| Crystal | Space group | Case | Method | Energy relative to the unstrained cell [meV/atom] | Uniaxial stress, positive in tension [GPa] |
|---|---|---|---|---|---|
| Cu<sub>2</sub>GaAlO<sub>4</sub> (copper gallium aluminum oxide) | P-3m1 | +2% uniaxial strain along [0001], other dimensions held | PET-MAD-S 1.6+D3(BJ) (machine-learned potential) | 6.949 | 10.59 |